Relaxed structures from a DFT study of interstitial H near the interface of Si2N2O on Si(001)

They can include metastable forms and reference structures, such as a clean host or a free molecule. Learned potentials proposed many of the starting structures, and made any amorphous part.

A periodic cell (H9N50O25Si161, net moment 1 μB), relaxed in HSE06:
245
Lattice="11.5491 0 0 0 11.5491 0 -0.0578 0.2343 28.0609" pbc="T T T"
H 3.553 5.659 0.051
O 7.32 7.485 0.086
N 11.334 0.213 0.176
N 3.452 3.189 0.454
Si 2.556 4.703 0.597
Si 9.546 3.943 0.749
Si 6.558 11.466 0.676
Si 5.855 7.612 0.849
Si 1.39 0.286 0.887
Si 1.326 7.767 0.91
Si 9.712 0.105 0.987
Si 5.092 3.577 0.992
Si 10.45 7.817 1.024
Si 9.596 5.884 2.112
Si 5.959 9.621 2.098
Si 1.887 9.783 2.053
Si 5.849 1.736 2.172
Si 5.55 5.671 2.176
Si 9.576 2.071 2.25
Si 9.751 9.69 2.273
Si 1.776 1.986 2.423
Si 1.867 5.954 2.394
Si 3.896 9.745 3.382
Si 3.851 1.883 3.534
Si 7.607 5.81 3.454
Si 7.678 1.99 3.608
Si 11.438 5.755 3.614
Si 7.778 9.615 3.579
Si 0.091 9.738 3.631
Si 11.427 2.037 3.716
Si 3.8 5.92 3.687
Si 3.84 3.876 4.876
Si 7.674 3.938 4.908
Si 7.677 7.699 4.92
Si 11.532 7.751 4.924
Si 3.865 7.884 4.918
Si 3.84 11.562 4.917
Si 7.712 11.576 4.921
Si 11.528 0.075 5.014
Si 11.485 3.924 5.053
Si 1.931 0.061 6.309
Si 1.935 3.886 6.276
Si 5.746 3.93 6.259
Si 9.549 3.922 6.34
Si 9.603 7.738 6.302
Si 1.925 7.777 6.276
Si 5.766 7.797 6.307
Si 5.773 11.598 6.272
Si 9.592 11.586 6.34
Si 5.762 2.002 7.617
Si 1.944 5.82 7.615
Si 5.739 5.835 7.643
Si 1.925 1.99 7.658
Si 9.581 1.985 7.671
Si 9.593 5.829 7.692
Si 1.9 9.688 7.664
Si 5.771 9.714 7.676
Si 9.582 9.665 7.688
Si -0.018 1.995 8.999
Si 3.849 2.019 9
Si 7.658 2 9.02
Si 0.015 5.794 8.985
Si 3.826 5.813 9.018
Si 7.655 5.826 9.03
Si -0.018 9.682 9.027
Si 3.833 9.711 9.024
Si 7.666 9.713 9.062
Si 0.008 7.715 10.325
Si 3.828 7.751 10.334
Si -0.017 0.088 10.365
Si 3.837 0.122 10.37
Si 7.661 0.113 10.412
Si -0.003 3.894 10.401
Si 3.818 3.901 10.421
Si 7.664 3.897 10.417
Si 7.65 7.756 10.362
Si 9.618 7.723 11.639
Si 9.615 0.103 11.73
Si 1.912 0.162 11.724
Si 5.723 7.724 11.707
Si 1.92 7.755 11.695
Si 5.728 0.127 11.775
Si 1.895 3.896 11.818
Si 5.735 3.88 11.794
Si 9.614 3.89 11.766
Si 9.628 9.652 12.947
Si 1.907 9.739 12.953
Si 5.696 9.675 12.986
Si 5.747 5.817 13.113
Si 1.922 5.871 13.116
Si 9.576 5.857 13.061
Si 9.658 1.979 13.18
Si 1.888 1.994 13.262
Si 5.72 2.01 13.256
Si 7.669 9.544 14.202
Si 3.774 9.697 14.336
Si 0.001 9.826 14.279
Si 11.493 5.995 14.391
Si 7.733 1.943 14.527
Si 3.852 5.803 14.507
Si 7.675 5.78 14.466
Si 3.788 1.985 14.706
Si 11.516 2.039 14.693
Si 7.658 11.368 15.589
Si 3.773 7.806 15.719
Si 7.595 7.754 15.728
Si -0.025 8.001 15.669
Si -0.004 4.193 15.848
Si 7.815 3.896 15.9
Si 3.797 11.439 15.905
Si 11.437 11.492 15.941
Si 3.804 4.005 16.078
Si 9.548 8.231 16.907
Si 5.846 10.69 16.892
Si 1.851 7.87 17.083
Si 5.65 8.176 17.057
Si 5.892 3.67 17.224
Si 9.362 11.123 17.162
Si 9.728 4.433 17.313
Si 1.797 4.65 17.321
Si 1.83 11.103 17.256
O 9.283 1.005 18.003
N 1.686 6.309 18.024
N 1.908 9.448 17.98
N 9.097 9.597 18.046
N 6.081 2.195 18.255
H 10.052 3.362 18.276
O 5.324 7.261 18.42
O 1.498 3.501 18.473
Si 9.765 6.595 18.46
N 1.941 0.66 18.598
N 6.3 4.69 18.622
Si 6.154 0.499 18.721
N 8.259 7.169 19.092
Si 1.731 2.208 19.408
Si 5.499 5.977 19.42
Si 8.843 1.46 19.483
Si 6.636 3.26 19.5
Si 8.296 8.864 19.473
N 11.019 7.054 19.636
N 4.859 11.218 19.598
Si 3.319 0.348 19.705
Si 1.115 6.562 19.677
Si 1.661 9.46 19.684
N 7.49 0.486 19.874
H 7.903 6.691 19.913
O 6.814 9.401 19.933
N 3.37 2.056 19.96
N 8.239 3.019 19.954
N 4.107 5.137 19.996
O 0.085 9.663 20.024
N 2.106 7.914 20.336
O 10.114 1.173 20.442
N 2.532 10.633 20.606
Si 4.116 3.419 20.656
Si 10.842 8.413 20.706
O 5.706 3.119 20.839
N 1.344 5.314 20.771
O 6.258 6.48 20.828
Si 5.511 10.026 20.752
N 0.803 2.49 20.914
N 9.227 8.816 20.933
Si 2.997 5.479 21.241
N 4.726 8.603 21.437
Si 7.483 0.352 21.591
Si 10.842 2.075 21.579
Si 8.43 3.271 21.666
O 10.04 3.501 21.768
Si 1.343 3.894 21.765
Si 3.073 8.142 21.802
N 3.058 3.883 21.873
N 6.014 11.158 21.991
H 7.693 4.447 22.106
Si 5.9 7.455 22.106
O -0.044 8.195 22.174
Si 2.419 10.791 22.28
N 8.694 10.992 22.346
N 8.034 1.784 22.481
N 3.059 6.592 22.51
Si 8.674 9.308 22.474
N 7.167 8.473 22.74
O 1.077 11.461 22.82
O 3.608 11.725 22.759
N 2.569 9.265 22.977
Si 5.13 0.344 23.235
N 10.746 1.437 23.201
Si 9.135 0.736 23.401
N 5.148 2.056 23.405
H 6.019 2.564 23.416
N 0.78 4.24 23.394
N 5.374 6.394 23.473
H 6.8 8.786 23.637
Si 11.069 8.081 23.728
Si 0.806 1.108 23.881
O 7.927 6.033 23.88
N 10.494 6.506 23.919
N 9.718 9.143 23.909
N 2.18 2.156 23.968
Si 3.764 5.994 23.993
Si 3.845 2.624 24.319
Si 11.288 5.099 24.35
N 3.468 4.341 24.454
Si 6.512 5.993 24.635
Si 2.158 9.372 24.629
Si 1.858 3.719 24.682
Si 9.193 5.948 24.836
N 0.847 8.223 24.818
N 5.434 11.384 24.828
H 1.711 10.7 24.914
N 8.549 11.609 24.915
N 9.878 4.369 25.037
H 5.243 10.442 25.139
O 6.527 4.529 25.324
Si 9.211 10.064 25.278
O 0.548 0.723 25.437
N 3.196 6.838 25.396
N 0.732 5.499 25.74
O 6.432 7.181 25.75
O 3.403 9.342 25.739
Si 1.498 7.002 25.831
N 4.11 2.079 25.982
Si 5.43 1.009 26.076
O 8.088 9.225 26.117
N 6.883 1.986 26.158
O 8.902 6.713 26.238
N 1.618 3.213 26.349
O 10.418 10.503 26.282
Si 8.275 1.011 26.384
N 9.814 1.769 26.371
Si 10.984 0.486 26.55
Si 9.804 3.465 26.481
Si 7.693 7.743 26.598
Si 6.901 3.64 26.653
Si 3.502 7.992 26.652
Si 2.902 2.371 27.161
Si 0.837 4.488 27.179
N 8.412 3.915 27.399
N 1.914 7.722 27.36
O 5.463 11.695 27.469
O 5.785 4.144 27.667
N 10.854 4.057 27.723
O 4.674 8.079 27.729
H 9.976 8.183 27.677
O 2.391 0.927 27.752
N 8.153 0.295 28.011

A periodic cell (H9N50O25Si161, charge -1), relaxed in HSE06:
245
Lattice="11.5491 0 0 0 11.5491 0 -0.0578 0.2343 28.0609" pbc="T T T"
O 7.335 7.48 0.071
N 11.324 0.231 0.185
N 3.564 3.23 0.534
Si 9.466 3.887 0.719
Si 6.553 11.499 0.673
Si 5.875 7.634 0.833
Si 1.391 0.253 0.896
Si 1.376 7.622 0.851
Si 9.702 0.081 0.984
Si 5.149 3.664 1.018
Si 10.492 7.755 1.013
Si 2.129 3.706 1.445
Si 1.902 9.689 1.999
Si 9.621 5.831 2.103
Si 5.973 9.634 2.088
Si 5.875 1.77 2.177
Si 5.598 5.716 2.201
Si 9.769 9.644 2.246
Si 9.543 2.03 2.267
Si 1.931 5.842 2.363
Si 1.76 1.799 2.62
Si 3.903 9.707 3.369
Si 7.649 5.795 3.466
Si 3.906 1.797 3.593
Si 7.676 1.942 3.649
Si 11.483 5.731 3.607
Si 7.798 9.586 3.566
Si 0.11 9.701 3.605
Si 3.827 5.89 3.699
Si 11.358 1.969 3.793
Si 3.857 3.833 4.878
Si 7.686 3.912 4.916
Si -0.006 7.726 4.917
Si 7.695 7.68 4.926
Si 3.879 7.857 4.921
Si 7.728 11.525 4.943
Si 3.884 11.486 4.956
Si 11.514 11.552 5.044
Si 11.494 3.903 5.058
Si 1.948 3.857 6.276
Si 5.759 3.899 6.266
Si 9.56 3.902 6.349
Si 9.619 7.718 6.306
Si 1.934 7.755 6.275
Si 5.78 7.768 6.312
Si 5.801 11.537 6.308
Si 1.943 11.575 6.312
Si 9.595 11.533 6.373
Si 5.777 1.968 7.621
Si 1.953 5.795 7.612
Si 5.749 5.807 7.647
Si 1.937 1.961 7.657
Si 9.594 1.958 7.673
Si 9.602 5.809 7.697
Si 9.589 9.625 7.719
Si 1.91 9.66 7.672
Si 5.79 9.667 7.707
Si -0.006 1.974 9
Si 3.86 1.995 9
Si 7.672 1.976 9.023
Si 0.027 5.775 8.986
Si 3.834 5.793 9.019
Si 7.665 5.805 9.035
Si -0.004 9.659 9.04
Si 3.841 9.685 9.036
Si 7.678 9.678 9.091
Si 0.019 7.692 10.333
Si 3.835 7.727 10.342
Si 3.847 0.103 10.374
Si 7.673 0.093 10.419
Si 0.007 3.875 10.401
Si 3.827 3.881 10.42
Si 7.675 3.876 10.418
Si 7.659 7.726 10.379
Si -0.007 11.62 10.37
Si 9.629 7.705 11.646
Si 1.922 0.149 11.728
Si 1.928 7.739 11.702
Si 5.731 7.705 11.715
Si 9.626 11.64 11.734
Si 5.738 0.114 11.778
Si 1.903 3.882 11.819
Si 5.744 3.866 11.793
Si 9.625 3.876 11.767
Si 9.635 9.639 12.947
Si 1.913 9.727 12.954
Si 5.707 9.662 12.986
Si 5.755 5.801 13.117
Si 9.585 5.843 13.064
Si 1.928 5.857 13.12
Si 9.667 1.969 13.183
Si 1.895 1.983 13.265
Si 5.729 1.999 13.257
Si 7.678 9.538 14.204
Si 3.783 9.691 14.331
Si 0.005 9.823 14.277
Si 11.498 5.993 14.392
Si 7.742 1.937 14.529
Si 3.859 5.797 14.506
Si 7.684 5.771 14.469
Si -0.026 2.038 14.696
Si 3.796 1.981 14.706
Si 7.664 11.364 15.591
Si 7.603 7.748 15.728
Si 3.78 7.804 15.713
Si -0.022 8.002 15.67
Si -0.001 4.197 15.849
Si 7.823 3.89 15.903
Si 3.807 11.433 15.898
Si 11.442 11.488 15.939
Si 3.808 4.006 16.075
Si 9.552 8.23 16.913
Si 5.851 10.687 16.895
Si 1.858 7.878 17.079
Si 5.656 8.175 17.051
Si 5.894 3.668 17.219
Si 1.84 11.099 17.244
Si 9.366 11.121 17.167
Si 9.733 4.436 17.32
Si 1.802 4.662 17.313
O 9.288 0.997 18.011
N 1.691 6.321 18.013
N 1.918 9.453 17.972
N 9.094 9.596 18.043
N 6.078 2.191 18.24
H 10.062 3.36 18.275
O 1.5 3.495 18.437
O 5.329 7.257 18.406
Si 9.771 6.602 18.473
N 1.947 0.655 18.576
N 6.305 4.688 18.611
Si 6.147 0.5 18.726
N 8.262 7.177 19.094
Si 1.726 2.204 19.38
Si 5.503 5.977 19.413
Si 8.842 1.453 19.493
Si 6.635 3.254 19.488
Si 8.294 8.872 19.482
N 11.026 7.064 19.639
N 4.85 11.219 19.597
Si 3.312 0.354 19.705
Si 1.125 6.576 19.673
Si 1.654 9.48 19.68
N 7.479 0.489 19.876
N 3.37 2.063 19.926
N 8.235 3.016 19.938
H 7.899 6.698 19.912
O 6.813 9.414 19.941
N 4.118 5.137 19.987
O 0.072 9.677 19.988
N 2.101 7.939 20.33
O 10.104 1.17 20.459
Si 4.117 3.417 20.642
N 2.504 10.658 20.613
N 1.364 5.308 20.728
Si 10.849 8.432 20.706
O 5.705 3.106 20.822
O 6.263 6.503 20.807
Si 5.509 10.046 20.769
N 0.795 2.477 20.859
N 9.232 8.828 20.932
Si 3.001 5.475 21.233
N 4.723 8.623 21.435
Si 7.466 0.368 21.601
Si 10.845 2.09 21.584
Si 8.416 3.273 21.655
O 10.021 3.507 21.735
Si 1.346 3.871 21.724
Si 3.066 8.17 21.803
N 3.061 3.874 21.853
N 5.991 11.192 22.003
H 7.678 4.456 22.076
Si 5.905 7.473 22.092
O -0.024 8.255 22.169
Si 2.395 10.834 22.294
N 8.685 11.007 22.337
N 8.015 1.797 22.481
N 3.063 6.61 22.483
Si 8.68 9.326 22.476
O 3.586 0.244 22.716
N 7.171 8.493 22.727
O 1.087 11.544 22.86
N 2.565 9.303 22.984
Si 5.094 0.406 23.239
N 10.726 1.458 23.211
N 0.702 4.126 23.262
Si 9.126 0.75 23.4
N 5.094 2.109 23.434
N 5.392 6.414 23.437
H 5.957 2.629 23.474
H 6.796 8.808 23.621
Si 11.078 8.099 23.724
N 10.454 6.536 23.826
Si 0.801 1.201 23.926
O 7.924 6.018 23.874
N 9.725 9.168 23.906
Si 3.784 6.025 23.963
N 2.129 2.263 24.092
Si 11.283 5.109 24.162
Si 3.777 2.696 24.357
N 3.47 4.405 24.435
Si 6.507 5.993 24.614
Si 2.133 9.394 24.646
Si 1.804 3.95 24.788
Si 9.212 5.962 24.808
N 0.843 8.231 24.832
N 5.366 11.42 24.83
H 1.665 10.719 24.914
N 8.513 11.607 24.901
N 9.906 4.402 24.998
H 5.15 10.481 25.132
O 6.476 4.522 25.287
N 0.941 5.457 25.296
N 3.271 6.907 25.343
Si 9.204 10.079 25.274
O 0.546 0.771 25.475
Si 1.558 6.932 25.742
O 6.443 7.173 25.739
O 3.383 9.403 25.76
N 4.114 2.154 26.022
Si 5.393 1.041 26.082
N 6.86 1.989 26.149
O 8.087 9.233 26.114
O 8.929 6.738 26.208
N 9.784 1.775 26.328
O 10.4 10.532 26.285
Si 8.254 1.017 26.366
Si 9.796 3.481 26.428
N 1.697 3.407 26.498
Si 10.962 0.517 26.556
Si 6.868 3.649 26.618
Si 7.705 7.742 26.58
Si 3.521 8.023 26.623
Si 2.948 2.478 27.227
N 8.381 3.928 27.336
N 1.968 7.667 27.308
O 5.447 11.718 27.476
N 10.765 3.945 27.738
O 5.807 4.194 27.669
Si 0.841 4.335 27.661
H 0.859 5.804 27.737
O 4.684 8.065 27.722
H 10.008 8.136 27.672
O 2.383 1.033 27.821
N 8.146 0.303 28.003

A periodic cell (H17N100O50Si322, charge +1), relaxed in HSE06:
489
Lattice="11.5491 11.5491 0 -11.5491 11.5491 0 -0.0578 0.2343 28.0609" pbc="T T T"
O -4.206 7.495 0.097
O 7.337 7.492 0.097
N -0.221 11.769 0.169
N 11.32 11.772 0.167
N -8.043 14.906 0.352
N 3.503 14.867 0.372
Si -2.055 3.891 0.742
Si -5.004 11.494 0.683
Si 6.539 11.495 0.675
Si -2.044 15.459 0.732
Si -5.668 7.634 0.863
Si 5.903 7.639 0.904
Si -10.177 11.881 0.894
Si 1.378 11.884 0.9
Si -6.441 15.243 0.943
Si 5.098 15.24 0.941
Si 1.36 19.307 0.908
Si -1.087 7.806 1.027
Si 1.346 7.787 0.971
Si 9.698 11.643 0.985
Si -1.846 11.65 0.985
Si -1.076 19.352 1.014
Si 2.081 15.566 1.145
Si 2.078 4.012 1.158
Si -9.654 9.804 2.036
Si -1.928 5.856 2.099
Si -5.59 9.647 2.101
Si 5.964 9.66 2.115
Si 1.894 9.825 2.073
Si -5.733 13.356 2.125
Si 5.814 13.355 2.123
Si -1.924 17.414 2.098
Si 5.593 5.707 2.207
Si 5.584 17.261 2.192
Si -2.025 2.049 2.267
Si -1.797 9.685 2.267
Si -2.018 13.609 2.257
Si -1.792 21.226 2.262
Si 1.675 2.075 2.424
Si 1.921 5.974 2.381
Si 1.672 13.635 2.419
Si 1.921 17.527 2.369
Si -7.654 9.76 3.378
Si 3.901 9.762 3.396
Si -3.91 5.812 3.456
Si -7.741 13.463 3.496
Si 3.805 13.463 3.492
Si -3.899 17.361 3.464
Si -0.078 5.774 3.612
Si -3.77 9.619 3.577
Si 7.79 9.622 3.583
Si 0.084 9.753 3.636
Si -3.919 13.542 3.601
Si 7.623 13.535 3.605
Si -0.072 17.323 3.607
Si 0.096 21.298 3.619
Si 3.829 5.931 3.703
Si 3.825 17.48 3.694
Si -0.188 2.042 3.752
Si -0.188 13.592 3.751
Si -3.879 3.937 4.905
Si -3.869 7.704 4.919
Si -0.019 7.766 4.927
Si -7.686 7.9 4.917
Si 3.865 7.899 4.926
Si -7.722 11.59 4.892
Si -3.852 11.583 4.917
Si 3.828 11.598 4.899
Si 7.699 11.582 4.924
Si -7.716 15.429 4.875
Si 3.833 15.431 4.87
Si -3.875 15.486 4.91
Si -3.867 19.255 4.922
Si -0.015 19.315 4.92
Si -0.035 0.074 5.018
Si -0.039 11.63 5.026
Si -0.071 3.946 5.06
Si -0.071 15.496 5.057
Si -2.008 3.937 6.343
Si 1.93 3.894 6.278
Si -5.784 7.804 6.302
Si -1.949 7.75 6.303
Si 1.921 7.786 6.279
Si 5.769 7.803 6.307
Si -9.624 11.62 6.301
Si -5.793 11.611 6.26
Si -1.974 11.598 6.342
Si 1.924 11.622 6.305
Si 5.757 11.611 6.265
Si 9.581 11.597 6.34
Si 1.931 15.443 6.274
Si -5.806 15.486 6.255
Si -2.004 15.487 6.345
Si 5.741 15.487 6.253
Si -1.943 19.301 6.301
Si 1.923 19.335 6.274
Si 1.938 5.827 7.617
Si 5.734 5.842 7.642
Si -5.789 13.559 7.613
Si 5.761 13.561 7.614
Si 1.938 17.377 7.614
Si 5.733 17.392 7.639
Si -1.965 5.842 7.694
Si -9.652 9.698 7.659
Si -5.788 9.724 7.666
Si -1.975 9.677 7.689
Si 1.897 9.699 7.661
Si 5.761 9.725 7.67
Si 9.577 9.677 7.689
Si -9.626 13.545 7.656
Si -1.968 13.546 7.673
Si 1.923 13.548 7.657
Si 9.582 13.546 7.671
Si -1.962 17.393 7.694
Si -0.018 2.002 8.999
Si -3.902 5.835 9.029
Si 0.008 5.8 8.984
Si 3.822 5.819 9.017
Si -7.721 9.717 9.02
Si -0.022 9.692 9.022
Si 3.827 9.717 9.023
Si -7.702 13.573 8.996
Si -3.894 13.557 9.016
Si -0.019 13.551 8.999
Si 3.847 13.575 8.997
Si 7.657 13.557 9.016
Si -3.899 17.384 9.03
Si 0.01 17.35 8.983
Si 3.821 17.369 9.015
Si -0.02 21.24 9.022
Si -3.893 9.722 9.056
Si 7.658 9.722 9.056
Si 0.004 7.722 10.322
Si 3.824 7.756 10.333
Si 0.006 19.271 10.322
Si 3.824 19.306 10.331
Si -0.018 0.094 10.364
Si -0.006 3.9 10.399
Si -3.906 7.766 10.36
Si 7.645 7.766 10.36
Si -0.018 11.644 10.364
Si -7.713 11.676 10.366
Si -3.891 11.669 10.408
Si 3.836 11.677 10.366
Si 7.66 11.669 10.408
Si -0.006 15.45 10.399
Si -7.734 15.455 10.418
Si -3.889 15.453 10.414
Si 3.815 15.456 10.417
Si 7.66 15.453 10.413
Si -1.936 7.728 11.634
Si -1.935 19.278 11.635
Si -5.831 7.73 11.706
Si 5.72 7.729 11.706
Si 1.916 7.759 11.692
Si -9.637 11.714 11.72
Si -1.936 11.656 11.725
Si 1.912 11.715 11.72
Si 9.614 11.655 11.725
Si 1.917 19.309 11.693
Si -1.938 3.893 11.761
Si 1.893 3.899 11.814
Si -5.823 11.679 11.771
Si 5.727 11.679 11.771
Si -5.817 15.433 11.79
Si -1.938 15.443 11.762
Si 1.893 15.45 11.814
Si 5.732 15.434 11.789
Si -1.924 9.656 12.942
Si 1.906 9.744 12.948
Si -1.921 21.205 12.945
Si -9.642 9.744 12.951
Si -5.856 9.68 12.986
Si 5.697 9.679 12.984
Si -1.975 5.86 13.055
Si 1.92 5.872 13.112
Si -5.804 17.368 13.11
Si -1.975 17.41 13.057
Si 1.921 17.422 13.113
Si 5.743 17.369 13.11
Si -1.894 1.982 13.175
Si -1.895 13.532 13.175
Si -9.662 13.544 13.259
Si 1.888 13.546 13.259
Si -5.831 13.561 13.251
Si 5.718 13.562 13.25
Si -3.882 9.547 14.198
Si 7.67 9.545 14.2
Si -7.778 9.699 14.337
Si 3.773 9.698 14.331
Si -0.001 9.828 14.271
Si 0.002 21.378 14.277
Si -0.057 5.991 14.385
Si -0.057 17.544 14.387
Si -3.876 5.782 14.459
Si 3.85 5.802 14.503
Si -3.819 13.491 14.521
Si 7.73 13.491 14.519
Si -3.876 17.329 14.462
Si 3.85 17.353 14.505
Si -0.034 2.038 14.686
Si -7.761 13.532 14.702
Si 3.788 13.535 14.701
Si -0.035 13.591 14.685
Si -3.891 11.369 15.588
Si 7.661 11.37 15.587
Si -3.952 7.755 15.722
Si 3.777 7.806 15.713
Si -0.024 8 15.657
Si -3.946 19.302 15.724
Si 3.775 19.355 15.717
Si -0.019 19.55 15.663
Si -0.001 4.188 15.844
Si 0 15.741 15.844
Si -3.739 3.895 15.889
Si -7.752 11.441 15.909
Si 3.797 11.44 15.9
Si -0.113 11.496 15.933
Si -3.738 15.442 15.895
Si -0.107 23.043 15.941
Si 3.806 4.001 16.076
Si 3.807 15.552 16.078
Si -1.998 8.232 16.896
Si -5.703 10.689 16.891
Si 5.846 10.689 16.885
Si -1.993 19.778 16.902
Si 5.655 8.179 17.048
Si 1.851 7.866 17.068
Si -5.897 8.174 17.054
Si 1.854 19.417 17.081
Si -2.184 11.125 17.158
Si 1.828 11.106 17.245
Si 9.369 11.124 17.158
Si -5.657 15.213 17.224
Si 5.896 15.216 17.223
Si -1.825 4.428 17.3
Si 1.799 4.636 17.316
Si -9.717 11.106 17.263
Si -1.822 15.978 17.305
Si 1.8 16.193 17.318
N 1.686 6.3 18.016
N 1.902 9.446 17.969
N -2.446 9.596 18.041
N 9.103 9.595 18.041
O -2.264 12.554 18.005
O 9.292 12.553 18.005
N 1.689 17.852 18.023
N 1.909 20.996 17.983
H -1.506 3.364 18.273
N -5.47 13.742 18.266
N 6.093 13.741 18.256
H -1.503 14.911 18.275
Si -1.787 6.589 18.441
O -6.223 7.255 18.417
O 5.326 7.265 18.416
O 1.501 3.505 18.492
O 1.492 15.052 18.479
Si -1.776 18.138 18.453
N -9.605 12.212 18.613
N 1.942 12.213 18.59
N -5.252 16.236 18.622
N 6.308 16.234 18.621
Si -5.393 12.044 18.724
Si 6.163 12.045 18.715
N -3.288 7.164 19.081
N -3.283 18.712 19.084
Si 1.732 2.21 19.425
Si 5.501 5.979 19.408
Si 1.731 13.758 19.41
Si 5.504 17.521 19.415
Si -3.246 8.856 19.463
Si 8.309 8.857 19.465
Si -2.703 13.009 19.484
Si 8.852 13.007 19.484
Si -4.914 14.81 19.507
Si 6.645 14.806 19.501
N -0.53 7.049 19.62
N -6.687 11.218 19.608
N 4.864 11.217 19.596
N -0.523 18.59 19.636
Si 1.108 6.557 19.657
Si 1.66 9.454 19.668
Si -8.229 11.894 19.717
Si 3.323 11.899 19.688
Si 1.12 18.098 19.675
Si 1.666 20.997 19.686
H -3.644 6.683 19.9
O -4.727 9.393 19.925
O 6.825 9.392 19.93
N -4.054 12.03 19.876
N 7.499 12.029 19.872
H -3.632 18.232 19.905
N 4.103 5.148 19.996
O 0.091 9.649 20.04
N -8.182 13.604 19.988
N 3.373 13.602 19.955
N -3.313 14.565 19.967
N 8.246 14.564 19.967
N 4.112 16.678 19.994
O 0.093 21.197 20.039
N 2.116 7.903 20.322
N 2.114 19.451 20.337
O -1.431 12.721 20.445
O 10.125 12.721 20.445
N -9.013 10.62 20.611
N 2.526 10.633 20.585
Si -0.704 8.393 20.703
Si -6.031 10.011 20.744
Si 5.523 10.025 20.738
Si -7.437 14.975 20.664
Si 4.122 14.962 20.654
Si -0.696 19.942 20.714
N 1.325 5.328 20.783
O -5.281 6.472 20.823
O -5.847 14.686 20.848
O 5.711 14.662 20.838
N 1.346 16.855 20.779
O -5.284 18.023 20.82
N 0.804 2.502 20.945
N -2.316 8.796 20.93
N 0.811 14.033 20.931
N -2.312 20.346 20.931
Si 2.981 5.492 21.221
Si 3.002 17.017 21.237
N -6.814 8.591 21.434
N 4.735 8.598 21.428
Si -0.707 2.066 21.592
Si -4.052 11.883 21.589
Si 7.496 11.888 21.586
Si -0.702 13.618 21.585
Si -3.117 3.26 21.68
Si -3.114 14.807 21.678
O -1.506 3.491 21.797
Si 1.328 3.918 21.785
Si 3.084 8.146 21.775
O -1.505 15.041 21.782
Si 1.347 15.443 21.783
Si 3.084 19.673 21.8
N 3.049 3.907 21.878
N 3.063 15.423 21.874
N -5.516 11.127 21.991
N 6.029 11.139 21.988
H -3.858 4.431 22.126
Si -5.638 7.446 22.101
Si 5.921 7.462 22.083
H -3.853 15.977 22.131
O -0.034 8.15 22.171
O -0.036 19.718 22.185
Si -9.122 10.761 22.285
Si 2.417 10.799 22.252
N -2.835 10.975 22.34
N 8.711 10.977 22.338
N 3.053 6.598 22.517
Si -2.862 9.292 22.47
Si 8.693 9.295 22.47
N -3.507 13.314 22.487
N 8.041 13.316 22.487
N 3.072 18.126 22.508
N -4.37 8.464 22.74
N 7.176 8.472 22.735
O 3.613 11.729 22.712
O -10.471 11.419 22.831
O -7.932 11.697 22.761
N 2.565 9.268 22.941
O 1.086 11.415 22.873
N -8.966 9.24 22.986
N -0.797 1.413 23.212
Si -6.406 11.846 23.231
Si 5.13 11.88 23.214
N -0.792 12.968 23.207
Si -2.406 12.264 23.403
Si 9.133 12.263 23.407
N -6.375 13.56 23.384
N 5.158 13.587 23.394
H -5.498 14.061 23.407
H 6.035 14.086 23.425
N 0.799 15.802 23.428
N 0.813 4.283 23.461
N -6.162 6.384 23.466
N 5.391 6.388 23.461
H -4.751 8.798 23.624
H 6.792 8.812 23.615
Si -0.462 8.057 23.724
Si -0.456 19.614 23.744
Si 0.802 1.063 23.884
Si 3.808 5.905 23.901
O -3.599 6.046 23.877
N -1.801 9.128 23.906
Si 0.81 12.643 23.894
N -9.348 13.654 23.949
O -3.601 17.605 23.875
N -1.816 20.674 23.907
N -1.019 6.494 23.974
N 2.189 13.685 23.967
Si 3.778 17.523 23.987
N -1.024 18.043 23.959
Si -7.67 14.111 24.301
Si 3.859 14.159 24.305
N 3.509 4.289 24.433
N 3.486 15.869 24.447
Si -0.238 16.639 24.416
Si -0.234 5.102 24.465
Si 1.894 3.641 24.641
Si -5.023 5.97 24.62
Si 2.2 9.352 24.586
Si -5.014 17.526 24.623
Si 2.182 20.89 24.641
Si 1.879 15.245 24.685
Si -2.349 5.932 24.849
N 0.914 8.191 24.81
N -6.133 11.348 24.834
N 5.398 11.362 24.812
Si -2.342 17.485 24.841
N 0.87 19.748 24.845
H -9.802 10.675 24.932
N -3.014 11.574 24.906
N 8.517 11.567 24.904
N -1.671 4.35 25.046
H 1.854 10.676 25.022
N -1.678 15.899 25.029
H 5.332 10.4 25.105
H -6.362 10.416 25.151
Si -2.337 10.039 25.274
Si 9.206 10.036 25.271
O -5.012 16.038 25.256
O 6.553 16.03 25.256
O 0.567 12.232 25.446
N 3.209 18.348 25.398
O -10.986 12.271 25.453
N 3.239 6.576 25.565
O 3.512 9.079 25.572
O -8.117 9.304 25.747
O -5.114 7.126 25.768
O 6.421 7.132 25.771
N 0.705 17.044 25.849
N 0.616 5.573 25.948
Si 1.402 7.032 25.949
Si 1.515 18.518 25.866
N -7.425 13.622 25.972
N 4.12 13.621 25.971
H 3.326 5.692 26.076
O -3.458 9.187 26.096
O 8.081 9.189 26.1
Si -6.123 12.525 26.078
Si 5.416 12.528 26.068
N -4.681 13.508 26.144
N 6.862 13.505 26.149
N 1.652 3.289 26.322
O -2.645 6.681 26.258
O -1.133 10.482 26.282
N -1.748 13.287 26.33
N 9.788 13.279 26.321
N 1.631 14.769 26.346
O -2.657 18.225 26.252
O -1.136 22.038 26.271
Si -3.285 12.532 26.374
Si 8.252 12.525 26.373
Si -1.793 3.419 26.467
Si -0.57 12.019 26.545
Si 10.971 12.021 26.542
Si -1.782 14.981 26.458
Si -3.855 7.713 26.604
Si -4.665 15.171 26.614
Si 6.876 15.169 26.616
Si -3.857 19.263 26.606
Si 3.541 7.944 26.714
Si 3.537 19.496 26.652
Si -8.607 13.998 27.148
Si 2.94 13.972 27.156
Si 0.781 4.411 27.286
Si 0.805 15.956 27.26
N -3.177 3.872 27.385
N 1.973 7.725 27.411
N -3.172 15.425 27.379
N 1.978 19.203 27.389
O -6.101 11.677 27.474
O 5.454 11.655 27.454
O -5.76 15.773 27.599
O 5.788 15.768 27.605
N -0.762 3.942 27.721
O -6.849 8.021 27.734
H -1.515 8.168 27.665
N -0.758 15.542 27.701
H -1.547 19.72 27.665
O 4.694 8.033 27.78
O 2.408 12.549 27.799
O -9.167 12.594 27.787
N -3.407 11.843 28.008
N 8.139 11.837 28.008
